First-principles data

formula	symmetry	method	result
GdYMn₂Cl₂	P3m1	r²SCAN+rVV10	first-neighbor distance r(Mn–Mn) 2.27 Å; first-neighbor distance r(Y–Cl) 2.79 Å; first-neighbor distance r(Gd–Cl) 2.81 Å
Fr₂SeCl₄	I4/mmm	r²SCAN+rVV10	first-neighbor distance r(Se–Cl) 2.47 Å; first-neighbor distance r(Fr–Cl) 3.58 Å
ZrNb₂Ge	Cmcm	r²SCAN	first-neighbor distance r(Nb–Nb) 2.73 Å; first-neighbor distance r(Nb–Ge) 2.76 Å; first-neighbor distance r(Zr–Ge) 2.81 Å
Fe₆CoRh	Cmmm	r²SCAN	first-neighbor distance r(Fe–Co) 2.47 Å; first-neighbor distance r(Fe–Fe) 2.48 Å; first-neighbor distance r(Fe–Rh) 2.50 Å
LiCuZrS₃	P2₁/m	r²SCAN	first-neighbor distance r(Cu–S) 2.26 Å; first-neighbor distance r(Li–S) 2.47 Å; first-neighbor distance r(Zr–S) 2.56 Å
CoIn₆Sn₂	P-62m	r²SCAN	first-neighbor distance r(Co–In) 2.72 Å; first-neighbor distance r(In–Sn) 3.03 Å
NbSeCl	R3m	r²SCAN+rVV10	first-neighbor distance r(Nb–Cl) 2.54 Å; first-neighbor distance r(Nb–Se) 2.57 Å
CaLa3In4	P4/mmm	r²SCAN	first-neighbor distance r(Ca–In) 3.29 Å; first-neighbor distance r(La–In) 3.43 Å
HfRh₃Ge₂	P6₃/mmc	r²SCAN	first-neighbor distance r(Rh–Ge) 2.48 Å; first-neighbor distance r(Hf–Rh) 2.84 Å
K6BaBr8	Fm-3m	r²SCAN+rVV10	first-neighbor distance r(Ba–Br) 3.18 Å; first-neighbor distance r(K–Br) 3.29 Å
Cs₃ScU₂Se₆	C2/m	r²SCAN+rVV10	first-neighbor distance r(Sc–Se) 2.78 Å; first-neighbor distance r(U–Se) 2.95 Å; first-neighbor distance r(Cs–Se) 3.53 Å
SrMg₂ZnIn₄	R-3m	r²SCAN	first-neighbor distance r(Zn–In) 2.81 Å; first-neighbor distance r(Mg–In) 2.97 Å; first-neighbor distance r(Sr–In) 3.47 Å
Cs2PdBr2F2	Pmm2	r²SCAN+rVV10	first-neighbor distance r(Pd–F) 2.03 Å; first-neighbor distance r(Pd–Br) 2.40 Å; first-neighbor distance r(Cs–F) 3.01 Å
tetragonal W₅Si₃	-	r²SCAN	first-neighbor distance r(Si–Si) 2.47 Å; first-neighbor distance r(W–W) 2.47 Å; first-neighbor distance r(W–Si) 2.53 Å
Ba₂CuIr₃O₁₂	P-1	r²SCAN+U	first-neighbor distance r(Ir–O) 1.78 Å; first-neighbor distance r(Cu–O) 1.85 Å; first-neighbor distance r(Ba–O) 2.59 Å
ScCu2Zn	Fm-3m	r²SCAN	first-neighbor distance r(Cu–Zn) 2.65 Å; first-neighbor distance r(Sc–Cu) 2.65 Å